Calculated properties

r2SCAN+rVV10 run on otherwise H-terminated 1 ML Ge on Si(001)-(2×1), reaction SiH2* → Si* + H2(g) (elimination from an adsorbed fragment; the group's H leaves with one of its own H atoms) bridging the two atoms of one dimer (Ge and Ge), 2.36 nm² slab cell (remark: not checked against measurements) finished: overall reaction energy, products separated = 1.60 eV, surface reaction energy excluding product desorption = 1.57 eV, ΔE_des of the gaseous product = 0.03 eV
scalar-relativistic LDA run on an isolated pair of neutral O and Tl atoms, lowest electronic state found, relative to the separate atoms (remark: not checked against measurements; lacks spin-orbit coupling, which matters here) finished: interatomic potential at 0.8 Å = 192.0 eV, interatomic potential at 0.9 Å = 116.6 eV, interatomic potential at 1 Å = 71.05 eV, interatomic potential at 1.1 Å = 42.06 eV, interatomic potential at 1.2 Å = 23.65 eV, interatomic potential at 1.3 Å = 12.04 eV
transition-state theory on RPBE//r2SCAN+rVV10 run on hexagonal wurtzite ZnO(0001) surface hydroxylated with 5.6 bridge-bonded OH per nm², reaction O-ZnEt* → O-ZnH* + CH2=CH2 (β-hydride elimination; following O-H* + ZnEt2 → O-ZnEt* + C2H6; the grafted Zn is bonded to one O and one OH of the surface), 1.08 nm² slab cell (remark: not checked against measurements; the polar slab has an unscreened field) finished: log₁₀ of the first-order rate constant for barrier crossing at 100 °C, in s⁻¹ = -9.9, log₁₀ of the first-order rate constant for barrier crossing at 200 °C, in s⁻¹ = -5.3, log₁₀ of the first-order rate constant for barrier crossing at 300 °C, in s⁻¹ = -2.2, log₁₀ of the first-order rate constant for barrier crossing at 400 °C, in s⁻¹ = 0.0
DFT-r2SCAN run on Ta3Be2 [P4/mbm], after r2SCAN structural relaxation finished: average carrier speed at the Fermi level = 4.41 ×10⁵ m/s
PBE0-D3(BJ)//ωB97X-D3(BJ) run on electron-impact dissociative attachment of RuCl(NH2) gas forming Ru(NH2) and Cl⁻ (remark: not checked against measurements) finished: thermochemical reaction threshold ΔE(0 K) = 0.61 eV
optB88-vdW//rev-vdW-DF2 run on RuH2(ads) → RuH(ads) + H(ads) on Al-terminated RuAl(100) (remark: the same calculation in rev-vdW-DF2 missed its lab check) finished: energy barrier for the surface reaction from the adsorbed initial state = 1.17 eV
r2SCAN with semicore states run on amorphous InGaZnO4 (cooled at 270 K/ps), In atom (bonded to 6 O at 2.08 to 2.37 Å), defect-free, quenched sample 6 (remark: such values missed their lab check, which had only other elements; a learned potential made the glass) finished: ¹¹⁵In nuclear quadrupole coupling constant (C_Q) = 238 MHz
DFT-r2SCAN run on GaN, vacancy-sulfur pair (VN–SN), in the lowest-energy configuration along its migration path (remark: the pair may not be bound; a rival form or path lies close; not checked against measurements) finished: minimum eigenvalue of the elastic dipole tensor P(q = +2), electron chemical potential at the VBM (positive for a defect that expands the host) = 12.7 eV, elastic dipole tensor, middle principal component, q = +2, E_F at VBM, positive if the defect expands the lattice = 15.2 eV, P_max(q = +2, E_F = E_VBM), largest eigenvalue of the elastic dipole tensor (positive = expansion) = 18.5 eV
DFT-r2SCAN run on near-interfacial (V_O + NH) defect in a-SiO2/a-InGaZnO4 heterostructure model 2, 0.5 Å from interface 2 on the amorphous InGaZnO4 side (remark: one site in one model; the defect moves or rebonds away from this site; a lower structure may be missing; not checked against measurements) finished: BE vs. free NH radical (mid-gap E_F in a-InGaZnO4, positive = bound) = 2.85 eV, energy released on capture of a gas-phase NH radical (E_F = E_VBM + E_g in amorphous InGaZnO4) = 4.36 eV
RPBE//r2SCAN+rVV10 run on bare molybdenum(110), pivalic acid adsorbed, lateral cell area: 1.12 nm² (remark: not checked against measurements) finished: E_ads of the molecule (negative = bound) = -0.31 eV
RPBE run on P at the Cu Σ3 (111)[1-10] symmetric tilt GB (fcc), one segregated atom for every 0.66 nm² of boundary (remark: the same calculation in r2SCAN missed its lab check) finished: E_seg at the most favorable segregation site, relative to a substitutional site in bulk Cu (negative if bound) = -0.02 eV
RPBE on rev-vdW-DF2 geometries run on Au adatom on a free-standing 1H-NbS2 monolayer containing a single top-layer S vacancy (remark: the same calculation in r2SCAN+rVV10 missed its lab check) finished: E_bind at the most favourable binding site, free-atom reference, positive when bound = 2.54 eV, energy at the top of the pass-through barrier, relative to the atom far from the sheet = 0.55 eV, energy at the most stable site relative to an adatom on the pristine sheet = -1.40 eV, E_TS for penetration vs. adatom on the pristine sheet = 1.69 eV